Calculated properties

According to r²SCAN, Sc6TcO12 [R-3] has a hole effective mass m<sub>h</sub>* in the (001) plane of 33 m₀ and a c-axis hole effective mass of 36 m₀.

At the r2SCAN+rVV10 level, AgScTe2 [R3m] shows a hole effective mass m<sub>h</sub>* in the (001) plane of 0.26 m₀ and a c-axis hole effective mass of 0.74 m₀.

At the r²SCAN level, Bi<sub>2</sub>O<sub>6</sub>SrTi [R3, #146] shows a hole effective mass m<sub>h</sub>* in the (001) plane of 3.5 m₀ and a c-axis hole effective mass of 12 m₀.

At the r2SCAN+rVV10 level, C9H14N2O7 [P21] shows a c-axis hole effective mass of 24 m₀ and a m*<sub>h</sub>,b of 33 m₀.

According to r2SCAN+rVV10, Nd3DyS6 [R-3] has a hole effective mass m<sub>h</sub>* in the (001) plane of 1.2 m₀ and a c-axis hole effective mass of 3.0 m₀.

At the r2SCAN+rVV10 level, Tl2ZrBr5F [I4mm] shows a hole effective mass m<sub>h</sub>* in the (001) plane of 1.2 m₀ and a c-axis hole effective mass of 0.81 m₀.

According to r2SCAN+rVV10, C<sub>8</sub>H<sub>8</sub>Br<sub>2</sub>N<sub>2</sub>O<sub>3</sub> [Cc, #9] has a m*<sub>h</sub>,b of 5.8 m₀, an effective mass of holes normal to the (100) plane of 6.4 m₀ and a c-axis hole effective mass of 50 m₀.

At the r²SCAN level, LiMgRhF6 [P42nm] shows a hole effective mass m<sub>h</sub>* in the (001) plane of 30 m₀ and a c-axis hole effective mass of 28 m₀.

At the r2SCAN+rVV10 level, C<sub>10</sub>H<sub>12</sub>N<sub>4</sub>O<sub>4</sub> [P2<sub>1</sub>, #4] shows a m*<sub>h</sub>,b of 4.0 m₀ and an effective mass of holes normal to the (100) plane of 15 m₀.

At the r²SCAN level, CdVSbO6 [P-31c] shows a hole effective mass m<sub>h</sub>* in the (001) plane of 2.8 m₀ and a c-axis hole effective mass of 2.0 m₀.

At the r2SCAN+rVV10 level, C<sub>7</sub>H<sub>9</sub>NO [Pc, #7] shows an effective mass of holes at an angle of 13° to [101] of 6.9 m₀, an effective mass of holes at an angle of 7° to [10−1] of 11 m₀ and a m*<sub>h</sub>,b of 30 m₀.

According to r2SCAN+rVV10, K<sub>3</sub>NpPm<sub>3</sub>S<sub>8</sub> [R-3m, #166] has a hole effective mass m<sub>h</sub>* in the (001) plane of 14 m₀ and a c-axis hole effective mass of 9.3 m₀.

According to r2SCAN+rVV10, RbSnI2Br [P21/m] has a m*<sub>h</sub>,b of 0.97 m₀, a valence-band hole effective mass at an angle of 2° to a of 1.1 m₀ and a hole eff. mass (2° from ab-plane normal) of 4.5 m₀.

At the r2SCAN+U level, CoMnWO6 [P-31c] shows a hole effective mass m<sub>h</sub>* in the (001) plane of 3.0 m₀ and a c-axis hole effective mass of 2.2 m₀.

According to r2SCAN+rVV10, C10H6Cd2Cl4CuN4O4 [C2/c] has a hole effective mass along the a axis of 0.71 m₀ and a m*<sub>h</sub>,b of 1.9 m₀.

According to r²SCAN, AsKO<sub>5</sub>Sn [Pna2<sub>1</sub>, #33] has a c-axis hole effective mass of 1.4 m₀ and a m*<sub>h</sub>,b of 8.6 m₀.

According to r2SCAN+U, Ag<sub>2</sub>CrF<sub>7</sub>Ni weberite has a hole effective mass along the a axis of 5.4 m₀, a m*<sub>h</sub>,b of 8.9 m₀ and a c-axis hole effective mass of 12 m₀.

According to r2SCAN+rVV10, C22H28Br2N4O2PdS2 [P-1] has a hole effective mass m<sub>h</sub>* at 2° from [001] of 2.9 m₀.

According to r²SCAN, GeNa<sub>2</sub>O<sub>3</sub> [Cmc2<sub>1</sub>, #36] has a hole effective mass along the a axis of 3.3 m₀, a c-axis hole effective mass of 4.0 m₀ and a m*<sub>h</sub>,b of 6.7 m₀.

At the r2SCAN+rVV10 level, C4H10N8O6Sr [P-1] shows a hole mass 20° off the (010) normal of 6.8 m₀ and a valence-band hole effective mass at an angle of 5° to a of 24 m₀.

At the r2SCAN+rVV10 level, PScSe<sub>4</sub> [P-1, #2] shows a hole mass 11° off the (010) normal of 0.65 m₀, a hole effective mass m<sub>h</sub>* at 19° from [001] of 2.0 m₀ and a valence-band hole effective mass at an angle of 16° to a of 6.7 m₀.

At the r2SCAN+rVV10 level, C<sub>22</sub>H<sub>40</sub>N<sub>2</sub>O<sub>4</sub> [P-1, #2] shows a hole effective mass m<sub>h</sub>* at 14° from [010] of 12 m₀.

According to r2SCAN+U, ZnMn3Nb2O9 [P3c1] has a hole effective mass m<sub>h</sub>* in the (001) plane of 2.8 m₀ and a c-axis hole effective mass of 20 m₀.

At the r2SCAN+rVV10 level, C<sub>7</sub>H<sub>9</sub>NO<sub>4</sub>S [P-1, #2] shows a hole effective mass m<sub>h</sub>* at 10° from [001] of 2.2 m₀, a hole mass 14° off the (010) normal of 11 m₀ and a valence-band hole effective mass at an angle of 6° to the reciprocal axis a* of 17 m₀.